With transition-state theory on HSE06-D3(BJ)//r2SCAN+rVV10, we obtain for the reaction O-H* + BH3 → O-BH2* + H2 (first ligand exchange) on α-cristobalite SiO2(101) surface with 4.9 single silanol groups/nm² (calculated in a cell of 1.63 square nanometers) (remark: r2SCAN+rVV10 missed its lab check on barriers) a common logarithm of the reaction rate in s⁻¹ per open site under 1 Torr of reactant gas at 200 °C of 0.9, a common logarithm of the reaction rate in s⁻¹ per open site under 1 Torr of reactant gas at 300 °C of 0.9, a common logarithm of the reaction rate in s⁻¹ per open site under 1 Torr of reactant gas at 400 °C of 0.9, a log_10 k(100 °C) for barrier crossing by the adsorbed reactant (k in s⁻¹) of 0.3, a log_10 k(200 °C) for barrier crossing by the adsorbed reactant (k in s⁻¹) of 2.7 and a log_10 k(300 °C) for barrier crossing by the adsorbed reactant (k in s⁻¹) of 4.3.